DFT results

* GaInO4Zn, primary O recoil, layered, Ga/Zn-ordered structure, axes b < a < c, bonded to 3 In and 1 Zn, 182-atom cell at 0 K, kicked along [0.54 -0.85 1], 38° from pointing at a bonded neighbour, on a line that passes 0.7 Å from the O atom 4.7 Å ahead: r²SCAN molecular dynamics largest single-atom E_kin excluding the struck atom, following a recoil of 11.9 eV 1.4 eV, largest single-atom E_kin excluding the struck atom, following a recoil of 14.3 eV 1.4 eV, largest single-atom E_kin excluding the struck atom, following a recoil of 17.2 eV 1.4 eV, largest single-atom E_kin excluding the struck atom, following a recoil of 20.6 eV 1.5 eV
* GaN in P63mc, recoiling N atom, wurtzite structure, bonded to 4 Ga, 192-atom cell at 0 K, kicked along [-0.79 -0.21 1 -0.34], 40° from pointing at a bonded neighbour, on a line that passes 1.2 Å from the Ga atom 1.5 Å ahead: r²SCAN molecular dynamics largest single-atom E_kin excluding the struck atom, following a recoil of 35.7 eV 11.6 eV, largest single-atom E_kin excluding the struck atom, following a recoil of 39.1 eV 12.8 eV, largest single-atom E_kin excluding the struck atom, following a recoil of 42.8 eV 11.7 eV
* BN in No. 216, primary N recoil, 4-fold coordinated by B, 184 atoms in the cell, 0 K, knock-on direction ≈3° from [100] and 52° from an outward bond vector, N atom 3.6 Å ahead and 0.2 Å off that line: r²SCAN molecular dynamics largest single-atom E_kin excluding the struck atom, following a recoil of 11.9 eV 0.9 eV, largest single-atom E_kin excluding the struck atom, following a recoil of 17.2 eV 1.1 eV, largest single-atom E_kin excluding the struck atom, following a recoil of 20.6 eV 2.9 eV, largest single-atom E_kin excluding the struck atom, following a recoil of 24.8 eV 2.0 eV, largest single-atom E_kin excluding the struck atom, following a recoil of 27.1 eV 1.7 eV, largest single-atom E_kin excluding the struck atom, following a recoil of 29.7 eV 1.7 eV
* As2GaIn, primary Ga recoil, CuAu-ordered zinc-blende lattice, recoiling atom coordinated by 4 As, 144-atom supercell at 0 K, launched roughly 3° away from [111] (5° from the nearest bonded neighbour), 0.2 Å impact parameter on the As atom 2.5 Å ahead: r²SCAN molecular dynamics largest single-atom E_kin excluding the struck atom, following a recoil of 15.7 eV 12.2 eV, largest single-atom E_kin excluding the struck atom, following a recoil of 17.2 eV 13.5 eV
* S2W, primary W recoil, 2H polytype, bonded to 6 S, 150-atom cell at 0 K, r2SCAN+rVV10 lattice, recoil about 3° off [10-10] and 65° from a bonded neighbour, impact parameter 1.4 Å to the W atom 2.8 Å ahead: r²SCAN molecular dynamics largest single-atom E_kin excluding the struck atom, following a recoil of 6.91 eV 0.4 eV, largest single-atom E_kin excluding the struck atom, following a recoil of 11.9 eV 1.4 eV, largest single-atom E_kin excluding the struck atom, following a recoil of 17.2 eV 3.2 eV, largest single-atom E_kin excluding the struck atom, following a recoil of 20.6 eV 4.4 eV, largest single-atom E_kin excluding the struck atom, following a recoil of 24.8 eV 5.8 eV, largest single-atom E_kin excluding the struck atom, following a recoil of 29.7 eV 7.3 eV
* GeSi in No. 216, primary Si recoil, PKA coordinated by 4 Ge, 144-atom supercell, 0 K, recoil direction [-1 0.15 0.55], 46° from the direction to a bonded neighbor, impact parameter 1.1 Å with the Ge atom 4.5 Å ahead: r²SCAN molecular dynamics largest single-atom E_kin excluding the struck atom, following a recoil of 6.91 eV 2.0 eV, largest single-atom E_kin excluding the struck atom, following a recoil of 8.29 eV 2.4 eV, largest single-atom E_kin excluding the struck atom, following a recoil of 9.95 eV 2.5 eV, largest single-atom E_kin excluding the struck atom, following a recoil of 11.9 eV 1.7 eV, largest single-atom E_kin excluding the struck atom, following a recoil of 14.3 eV 1.8 eV, largest single-atom E_kin excluding the struck atom, following a recoil of 17.2 eV 2.8 eV
* InP in F-43m, recoiling In atom, bonded to 4 P, 144-atom cell at 0 K, kicked along [-1 -0.72 0.65], 11° from pointing at a bonded neighbour, on a line that passes 0.5 Å from the P atom 2.5 Å ahead: r²SCAN molecular dynamics largest single-atom E_kin excluding the struck atom, following a recoil of 17.2 eV 8.2 eV